Calculated properties

HSE06 (partly with r2SCAN force constants) + T-matrix and Boltzmann transport gives a C atom occupying a Se lattice site in ZnSe (q = -2, defect density 1×10²⁰ cm⁻³, RTA at 300 K, without phonon-carrier scattering) (remark: the same calculation in r2SCAN missed its lab check on dopants that give free carriers; the defect's scattering is probably a little low) a phonon frequency at 50% cumulative lattice thermal conductivity of 1.2 THz and a Λ$_{ph}$ at 50% cumulative κ$_{ph}$ of 150 nm.

PBE0-D3(BJ)//ωB97X-D3(BJ) gives the gas-phase dissociative ionization e⁻ + Sc(OH)(OEt)2 → Sc(OEt)2⁺ + OH + 2 e⁻ (remark: not checked against measurements) a 0 K thermochemical limit for the reaction of 10.81 eV.

RPBE//r2SCAN+rVV10 gives the reaction AlBr* + F* + SiBr4(g) → AlBr2* + SiFBr3(g) at a top Al atom (originally bonded to 3 F and 3 O) on fluorinated alpha-Al$_2$O$_3$(0001), 10.2 F/nm² (reconstructed surface, 1.37 nm² cell) (remark: not checked against measurements; the surface has many rebuilt forms, and lower ones may exist) a ΔE of ligand uptake of 0.08 eV.

r2SCAN+rVV10 gives the etch step Cl2(g) → Cl (on the site's neighbour Si) + Cl (on the site's own Si), with the surface's Si-Si parted (the first reaction of Cl2 near the Si-Si back bond of (*O)(*Si)(*SiCl)SiCl; O inserted in one of its back bonds) on Si(100)-(2×1), with one Cl on each dimer atom (1.18 nm² cell) a ZPE correction to the activation energy from the adsorbed state of -0.01 eV, a zero-point correction to the barrier measured from the separated reactants of 0.00 eV, a zero-point contribution to the adsorption energy of the reactant of 0.01 eV and a ZPE correction to the reaction energy (separated reactants → product) of 0.05 eV.

HSE06 on r2SCAN+rVV10 geometries gives rocksalt-structured GaN with 8.33% of its cation sites taken by Be and 8.33% by Ti (unstressed, disorder represented by a single Ga$_{40}$Be$_4$Ti$_4$N$_{48}$ quasirandom cell) (remark: this method missed its lab check) a theoretical E$_g$ (counting any defect levels) of 2.6 eV.

ωB97M-V/C-PCM//B3LYP-D4 predicts that acid hydrolysis of the Si–N bond in the silicon nitride cluster model Si(NH$_2$)$_2$(OH)-NHSiH$_3$ by H$_3$O⁺ in aqueous solution (2 additional explicit water molecules, 1 M etchant, associative mechanism) (remark: this method missed its lab check; the change with temperature is unreliable; probably overstates the barrier, as another protonated group would leave first; ωB97M-V's Si-N barriers are far below those from measured etch rates) has a base-10 logarithm of the per-bond Eyring rate in s⁻¹ at 80 °C and an etchant concentration of 1 mol L⁻¹ of 4.1 and a base-10 logarithm of the per-bond Eyring rate in s⁻¹ at 160 °C and an etchant concentration of 1 mol L⁻¹ of 5.4.

G0W0@ωB97X-D3(BJ)//ωB97X-D3(BJ) gives gaseous InMe(OiPr) (name: isopropoxo(methyl)indium) (remark: not checked against measurements) a binding energy of the occupied level numbered 7 from the HOMO, degenerate sets counted once of 12.5 eV, a binding energy of the occupied level numbered 8 from the HOMO, degenerate sets counted once of 13.5 eV, a binding energy of the occupied level numbered 9 from the HOMO, degenerate sets counted once of 13.7 eV, a binding energy of the occupied level numbered 10 from the HOMO, degenerate sets counted once of 14.0 eV, a binding energy of the occupied level numbered 11 from the HOMO, degenerate sets counted once of 14.4 eV and a binding energy of the occupied level numbered 12 from the HOMO, degenerate sets counted once of 15.0 eV.

LDA gives polar orthorhombic (Pca21) ZrO2 with Y on 6.25% of the cation sites and V on 6.25% of the cation sites (stress-free, one quasi-random Zr28Y2V2O64 cell, uniform polarization reversal through the tetragonal structure) (remark: not checked against measurements; probably an upper bound) an energy barrier for polarization reversal of 8.9 meV per formula unit.